Q: What does r2SCAN+U give for SrCa<sub>3</sub>V<sub>4</sub>O<sub>12</sub> (Pm)?
A: The hole mass (along [101]) is 3.4 m_e, the hole mass (along b) is 6.5 m_e and the hole mass (along [10−1]) is 7.2 m_e.

Task: estimate the r2SCAN+rVV10 result for Tl<sub>2</sub>ScPaSe<sub>4</sub> (P2/m).
Answer: field gradient Vzz (Sc) 0.23 ×10²¹ V/m², field gradient's asymmetry (Sc) 0.87, quadrupole coupling size (Sc) 1.24 MHz and highest NQR line (Sc) 0.245 MHz

Task: estimate the DFT (r2SCAN) result for the 193Ir Mössbauer spectrum of Ba<sub>2</sub>IrSi (P-3m1).
Answer: isomer shift against Ir metal (Ir) 1.11 mm/s

Q: What does hybrid DFT (HSE06) give for RhO2 (P42/mnm)?
A: The theoretical gap of one spin is 1.75 eV.

Q: What does DFT (r2SCAN) give for Ca<sub>4</sub>AsPO (I4mm)?
A: The elastic constant (C11) is 143 GPa, the elastic constant (C12) is 22.7 GPa, the elastic constant (C13) is 31.4 GPa, the elastic constant (C33) is 114 GPa, the elastic constant (C44) is 42.7 GPa and the elastic constant (C66) is 43.0 GPa.

Q: What does DFT (r2SCAN) give for Ca4Pt3 (R-3m)?
A: The interband ε2 (3 eV) is 7.5 and the interband ε2 (5 eV) is 4.3.

Task: estimate the DFT (r2SCAN) result for Eu<sub>2</sub>(CO<sub>3</sub>)<sub>3</sub> (C2).
Answer: hole mass (at 17° from a) 6.4 m_e, hole mass (along b) 13 m_e and hole mass (at 17° from the normal to the ab plane) 16 m_e

Task: estimate the DFT (r2SCAN) result for Y<sub>6</sub>PtAs<sub>2</sub>Se<sub>3</sub> (C2/m).
Answer: permittivity at 633 nm (ε1) 2.5 and permittivity at 633 nm (ε2) 4.9